Q: What does derived from the RPA on the spins' coupling (on r2SCAN+U's orbitals) give for NiAl₂Cl₈ (space group C2/c, monoclinic) (remark: too small to rank the orders)?
A: The lead of the best antiparallel order over parallel spins by the RPA is 0.0 meV per magnetic atom.

Task: estimate the derived from the RPA on the spins' coupling (on r2SCAN+U's orbitals) result for BaFe₂O₃(OH)₂·7H₂O (space group P1̄, triclinic).
Answer: lead of the best antiparallel order over parallel spins by the RPA 251 meV per magnetic atom

Q: What does derived from the RPA on the spins' coupling (on r2SCAN+U's orbitals) give for VOF (space group P21)?
A: The lead of the best antiparallel order over parallel spins by the RPA is 68 meV per magnetic atom.

Task: estimate the derived from the RPA on the spins' coupling (on r2SCAN+U's orbitals) result for Fe₈O₉(OH)₆ (space group C2, monoclinic).
Answer: lead of the best antiparallel order over parallel spins by the RPA 183 meV per magnetic atom

Task: estimate the derived from the RPA on the spins' coupling (on r2SCAN+U's orbitals) result for NbV₇Te₈ (space group P3̄m1, trigonal).
Answer: lead of the best antiparallel order over parallel spins by the RPA 258 meV per magnetic atom

Q: What does derived from the RPA on the spins' coupling (on r2SCAN+U's orbitals) give for Fe₃O₂F₅ (space group P2₁/c, monoclinic)?
A: The lead of the best antiparallel order over parallel spins by the RPA is 168 meV per magnetic atom.

Task: estimate the derived from the RPA on the spins' coupling (on r2SCAN+U's orbitals) result for CuSe₄S₂Br₂ (space group P1̄, triclinic) (remark: too small to rank the orders).
Answer: lead of the best antiparallel order over parallel spins by the RPA 1 meV per magnetic atom

Task: estimate the derived from the RPA on the spins' coupling (on r2SCAN+U's orbitals) result for La₆Cr₆O₁₇ (space group C2, monoclinic).
Answer: lead of the best antiparallel order over parallel spins by the RPA 193 meV per magnetic atom

Q: What does derived from the RPA on the spins' coupling (on r2SCAN+U's orbitals) give for MnSiO3 (space group R-3)?
A: The lead of the best antiparallel order over parallel spins by the RPA is 65 meV per magnetic atom.

Task: estimate the derived from the RPA on the spins' coupling (on r2SCAN+U's orbitals) result for columbite CuNb₂O₆ (remark: too small to rank the orders).
Answer: lead of the best antiparallel order over parallel spins by the RPA 2 meV per magnetic atom

Q: What does derived from the RPA on the spins' coupling (on r2SCAN+U's orbitals) give for rock-salt MnO?
A: The lead of the best antiparallel order over parallel spins by the RPA is 69 meV per magnetic atom.